Computed values

Crystal & Symmetry & System & Method & Result \\
\hline
Na2AgAs & Cmcm & on the lattice of Na2AgSb & GW (G0W0 from r2SCAN) & calculated smallest direct gap 1.190 eV \\
Ge1 La3 & Pm-3m, No. 221 & - & PBEsol & bulk modulus 51 GPa \\
In3GaAl3As7 & R3m & - & r2SCAN & volume 25.2 Å³/atom \\
Ge1 Si7 & P-4m2, No. 115 & +1.5% biaxial strain in the (001) plane & Tersoff (force field) & volume 20.6 Å³/atom \\